monoclinic W₃MoAl (space group C2/m, #12) by r2SCAN => nearest-neighbour bond length d(W–Mo) 2.65 Å, W–W nearest-neighbor distance 2.66 Å, nearest-neighbour bond length d(Mo–Al) 2.76 Å